Calculated properties

Task: estimate the r²SCAN+rVV10 result for CdBeSi2As4 (I-4, tetragonal).
Answer: lowest optical vibration at Γ 77 cm⁻¹ and highest vibration at Γ, with the longitudinal shift 484 cm⁻¹

Task: estimate the r²SCAN+rVV10 result for V2LiO5F (Cm, monoclinic) (remark: without LO-TO splitting).
Answer: top optical phonon 1024 cm⁻¹

Q: What does r2SCAN give for potassium thioantimonite (R3m, rhombohedral)?
A: The calculated least direct gap is 3.13 eV.

Q: What does r2SCAN give for Os2Th (Fd-3m, cubic)?
A: The Fermi velocity is 2.47 10⁵ m/s.

Task: estimate the r²SCAN+rVV10 result for ZnNaP7 (P1, triclinic).
Answer: calculated band gap 0.89 eV

Q: What does r2SCAN give for TaCsTe3 (P6_3/mmc, hexagonal) (wavelength: 633, thickness: 10)?
A: The chroma C* is 13, the share of sunlight that a flat surface absorbs is 66 %, the transmittance of daylight through a film 10 nm thick is 61 %, the width of the hyperbolic range of photon energy is 0.00 eV and the contrast of the reflectance between polarisations at 633 nm is 36 points.

Task: estimate the r2SCAN result for BiNa6TeF (Cmcm, orthorhombic) (remark: without LO-TO splitting).
Answer: top optical phonon 334 cm⁻¹

Task: estimate the r2SCAN result for H2B2P2O7 (P2_12_12, orthorhombic).
Answer: net moment 0.00 μB per atom

Task: estimate the optB86b-vdW result for SbAs3Te6 (P3m1, trigonal).
Answer: calculated band gap 0.22 eV

Q: What does r²SCAN, for the best-conducting or the mean polarisation give for PtZrSr (F-43m, cubic)?
A: The energy of the lowest plasmon for the best-conducting or the mean polarisation is 3.21 eV.

Task: estimate the r²SCAN+rVV10 result for MgCuGa (Pnma).
Answer: share of sunlight that a flat surface absorbs 28 %, plasmonic quality −ε1/ε2 at 633 nm 0.49, reflectance at 633 nm 68 %, transmittance of daylight through a film 10 nm thick 18 %, contrast of the reflectance between polarisations at 633 nm 6 points and mean ε2 of the transitions between bands from 800 to 2500 nm 54.0

Q: What does r2SCAN give for cubic calcium hexafluorozirconate?
A: The volume is 19.4 Å³ per atom.

Q: What does PBEsol give for InCa3 (Pm-3m, cubic)?
A: The density is 3.07 g/cm³ and the states at Fermi level is 1.82 per eV per atom.

Q: What does Boltzmann equation in PET-MAD, on a structure that the potential relaxed and DFT didn't give for SrHgSn2O6 (Pmc21) (temperature: 300)?
A: The share of the lattice thermal conductivity that is tunnelling between modes at 300 K by the Boltzmann equation in a learned potential is 20 %, the share of the heat-carrying phonons' scattering that is by four-phonon collisions at 300 K by the Boltzmann equation in a learned potential is 9 % and the free path beyond which half of the heat is carried at 300 K by the Boltzmann equation in a learned potential is 7.7 nm.

Q: What does PBEsol with the coupling to phonons give for Y3Te4 (Pm-3m)?
A: The Sommerfeld coefficient γ is 5.00 mJ/(mol K²).

Task: estimate the the Bethe-Salpeter equation (on r²SCAN's bands, from G0W0's gap) result for BeGeN2 (Pna2_1, orthorhombic).
Answer: calculated photon energy of the first bright exciton (counted from G0W0's gap) 5.39 eV